r2SCAN meta-GGA gives lanthanum diffusion by exchange with a vacancy in TiSi2 (Cmcm) (on the Si site, paired with a V_Si, axes a < c < b) a Bader charge of La (in the lowest state) of 0.89 e, a magnetic moment of La (in the lowest state) of 0 μB, a relaxation volume (in the lowest state) of 13.0 Å³, a shortest La-Ti distance (in the lowest state) of 2.66 Å and a shortest La-Si distance (in the lowest state) of 2.88 Å.
HSE06 hybrid DFT gives a tantalum–tin defect pair (Ta_Hf–Sn_Hf) in monoclinic HfO2 (total magnetic moment 0 μB for q = -1 and 1 μB for q = -2, metastable configuration at q = -1) (remark: such energies were too low in their lab check) a vertical photoionization energy (electron release from charge -2) of 1.64 eV.
r2SCAN+rVV10//rev-vdW-DF2 gives Si2Cl6 adsorbed on Ni-terminated δ-Ni2Si(100) (axes b < a < c) precovered with 1.9 CH2CHCH2 per nm² (supercell area of 1.05 nm²) (remark: the same calculation in rev-vdW-DF2 missed its lab check on clean surfaces) an adsorption energy (negative if bound) of -1.23 eV and a change in adsorption energy from the clean surface (positive if weaker) of 0.12 eV.
r2SCAN meta-GGA predicts that an In atom (bonded to 6 O; 3.63 Å from the defect) at an O vacancy (charge +2; the missing O was bonded to 2 In and 1 Ga; nearest metals Ga at 1.9 Å, In at 2.5 Å, In at 2.8 Å, In at 3.2 Å and In at 3.6 Å) in amorphous In-Ga oxide (In:Ga = 2:1) (remark: not checked against measurements; a learned potential made the glass; includes a lasting rearrangement of the glass; without the cell's charged background, about 0.2 eV higher per unit of positive charge; with the core hole its sign may differ) has an initial-state In 1s binding-energy shift (relative to its element's mean in the defect-free film) of -0.70 eV and an initial-state In 1s binding-energy shift (relative to the same atom without the defect) of -0.16 eV.